Calculated properties

According to vdW-DF2, SnHfS3Se (Pm, monoclinic) (remark: doubtful: this method may have relaxed the cell to another structure than the given one) has a shear modulus (Hill average) of 11.94 GPa and a Young's modulus (Hill average) of 30.36 GPa. At the MACE-MPA-0 (machine-learned potential) level, GaAu3 (Immm, orthorhombic) (remark: doubtful: it relaxed to a cell whose proportions differ from the given one's by over 8%) shows a shear modulus (Hill average) of 12.38 GPa, a Young's modulus (Hill average) of 35.80 GPa, a Poisson's ratio (Hill average) of 0.446, a longitudinal speed of sound in a polycrystal of 2.870 km/s, a transverse speed of sound in a polycrystal of 0.895 km/s and an elastic Debye temperature of 116.3 K. According to MACE-MPA-0 (machine-learned potential), AlCo4Ta3 (P4/mmm, tetragonal) has a shear modulus (Hill average) of 71.60 GPa, a Young's modulus (Hill average) of 194.0 GPa, an elastic constant C11 of 305.9 GPa, an elastic constant C12 of 156.2 GPa, an elastic constant C13 of 188.9 GPa and an elastic constant C33 of 332.7 GPa. At the PET-OMat-S (machine-learned potential) level, Ta3Hf3Si4 (Amm2, orthorhombic) shows a shear modulus (Hill average) of 110.8 GPa, a Young's modulus (Hill average) of 274.7 GPa, a Poisson's ratio (Hill average) of 0.240, a longitudinal speed of sound in a polycrystal of 5.256 km/s, a transverse speed of sound in a polycrystal of 3.076 km/s and an elastic Debye temperature of 395.8 K.